Calculated properties

| Crystal | Space group | Method | Result |
|---|---|---|---|
| Ba$_2$LuO$_3$Br | #129 | an optimally tuned hybrid (PBE-based, with a spin-orbit correction) | theoretical energy difference ΔE$_g$ between the smallest direct and fundamental band gaps using the optimally tuned (OT) hybrid 0.00 eV |
| Li$_2$BaGeS$_4$ | #121 | an optimally tuned hybrid (PBE-based, with a spin-orbit correction) | theoretical energy difference ΔE$_g$ between the smallest direct and fundamental band gaps using the optimally tuned (OT) hybrid 0.00 eV |
| BaGa$_2$GeSe$_6$ | #1 | an optimally tuned hybrid (PBE-based, with a spin-orbit correction) | theoretical energy difference ΔE$_g$ between the smallest direct and fundamental band gaps using the optimally tuned (OT) hybrid 0.18 eV |
| LuBiSe$_3$ | #11 | an optimally tuned hybrid (PBE-based, with a spin-orbit correction) | theoretical energy difference ΔE$_g$ between the smallest direct and fundamental band gaps using the optimally tuned (OT) hybrid 0.00 eV |
| K$_2$MgH$_4$ | #139 | an optimally tuned hybrid (PBE-based) | theoretical energy difference ΔE$_g$ between the smallest direct and fundamental band gaps using the optimally tuned (OT) hybrid 0.42 eV; tuned short-range Hartree–Fock exchange fraction 44.2 %; spatial spread of the Wannier orbital on which the hybrid functional is tuned 1.69 Å² |
| Hg2GeSe4 | I-4 | an optimally tuned hybrid (PBE-based, with a spin-orbit correction) | theoretical energy difference ΔE$_g$ between the smallest direct and fundamental band gaps using the optimally tuned (OT) hybrid 0.00 eV |
| Cs$_2$NaTaS$_4$ | #11 | an optimally tuned hybrid (PBE-based, with a spin-orbit correction) | theoretical energy difference ΔE$_g$ between the smallest direct and fundamental band gaps using the optimally tuned (OT) hybrid 0.05 eV |
| Hg$_3$(AsO$_4$)I | #146 | an optimally tuned hybrid (PBE-based, with a spin-orbit correction) | theoretical energy difference ΔE$_g$ between the smallest direct and fundamental band gaps using the optimally tuned (OT) hybrid 0.34 eV |
| HfMoO4(SeO3) | P1 | an optimally tuned hybrid (PBE-based, with a spin-orbit correction) | theoretical energy difference ΔE$_g$ between the smallest direct and fundamental band gaps using the optimally tuned (OT) hybrid 0.09 eV |